crystal; symmetry; functional; remark; result
ScGaO3; P63cm; MPB, on r2SCAN with the gap of HSE06; -; smallest centre-to-centre separation of a waveguide pair at λ = 450 nm 832 nm
monoclinic SrLaMgRuO6; Pc, monoclinic; HSE06; without scattering by spins; "κL along a at 300 K (HSE06, BTE) 3.75 W m-1 K-1; κph,b (300 K, HSE06 BTE) 3.14 W m-1 K-1; BTE-predicted c-direction phonon thermal conductivity κph at 300 K in HSE06 3.69 W m-1 K-1; direction-averaged LTC in the isotopically pure limit at 300 K (phonon BTE at the HSE06 level) 3.45 W m-1 K-1; κL along the highest-κL direction (BTE, HSE06, 300 K) 3.82 W m-1 K-1"
tetragonal Li2MgGeTe4; I-42m, tetragonal; HSE06; -; theoretical E_gap 1.69 eV
trigonal SrInIO6; P-31c, trigonal; Boltzmann equation in r2SCAN; -; "fractional contribution of intermode tunnelling to κph at T = 300 K from the phonon Boltzmann equation in r2SCAN 3.85 %; max-to-min anisotropy ratio of the phonon thermal conductivity at 300 K from r²SCAN BTE calculations 1.86; lattice thermal conductivity along the least conductive direction at 300 K (BTE, r2SCAN) 3.26 W m-1 K-1; average phonon linewidth-to-frequency ratio at 300 K from the Boltzmann transport equation with r2SCAN 1.57 %; r2SCAN direction-averaged lattice thermal conductivity κL at 300 K 5.1 W m-1 K-1"